At the rev-vdW-DF2 level, the reaction Ru(C6H6)(chd)* → Ru(C6H6)* + chd* on Ru(0001) precovered with 3.8 NH per nm² (1.59 nm² cell, chd: 1,3-cyclohexadiene) (remark: this method missed its lab check on clean surfaces' barriers; the clean surface's value is doubtful; only an estimate, as no saddle converged; it binds differently on the clean surface) shows a transition-state destabilisation relative to the clean surface, both energies referenced to the gas (positive = less stable) of 3.28 eV.